tetragonal YPtZn [I4mm, tetragonal]; PW91+SOC; electronic density of states near the Fermi level (within about 0.4 eV) 0.408 states/eV per atom
orthorhombic MnFeCo₂Pd₂Ni₂ [Pmmm, orthorhombic], superlattice with a 2 + 2 repeat; DFT-PBE; magnetization M 1.37 Bohr magnetons per atom
tetragonal ordered MnCuCdAl₀.₅In₀.₅ [P4mm, tetragonal], superlattice with a 1 + 1 repeat; DFT (LDA); electronic density of states near the Fermi level (within about 0.4 eV) 0.523 states/eV per atom; spin polarisation of the electronic states near the Fermi level -22.71 %; largest atomic spin magnetic moment 2.967 Bohr magnetons
rhombohedral LiTaS₃ [R3c, rhombohedral]; PET-OMat-S (machine-learned potential); E_form -0.97 eV/atom
rhombohedral YbRbSSe [R3m, rhombohedral]; DFT-PBEsol (remark: doubtful); E_form -1.55 eV/atom
BiSbSe₂Te, atomically thin sheet, parallel-stacked bilayer, Se on top of Te; r²SCAN+rVV10; theoretical minimum vertical band gap 0.904 eV
InS, sheet; PBE+D3(BJ); unit cell dimension a 3.875 Å; nearest-neighbor distance averaged over all atoms 2.538 Å; vertical distance between the top and bottom atoms 5.198 Å
tetragonal MnFeNi₂ [I4/mmm, tetragonal]; DFT-PBE; electronic density of states near the Fermi level (within about 0.4 eV) 1.102 states/eV per atom; spin polarisation of the electronic states near the Fermi level -31.27 %; largest atomic spin magnetic moment 3.234 Bohr magnetons
Fe2CuPtNi4 [P2/m], 1 + 1 superlattice; LAK; theoretical band-gap energy 0.00 eV
monoclinic Sc₂TaNbAuAg [Cm, monoclinic], superlattice with a 1 + 1 repeat; DFT-PBE; V/N 19.3 A^3/atom
RuIr [P4/mmm], 1 + 1 superlattice; DFT (LDA); V/N 13.5 A^3/atom
orthorhombic TaInSeS [Pmm2, orthorhombic], superlattice with a 1 + 1 repeat; AM05; E_form -0.82 eV/atom
tetragonal ordered TiPtGe₀.₅Si₀.₅ [P4̄m2, tetragonal]; revTPSS; E_form -0.86 eV/atom
Bi₂SeTe₂, atomically thin sheet, two monolayers in the same orientation, tellurium above tellurium; DFT (LDA); theoretical minimum vertical band gap 0.545 eV
hexagonal BaAgBi [P6₃/mmc, hexagonal]; PET-OMAD-S (machine-learned potential); bulk modulus B0 36 GPa
orthorhombic Fe₂CoAg [Pmmm, orthorhombic]; PET-OMat-S (machine-learned potential); V/N 13.3 A^3/atom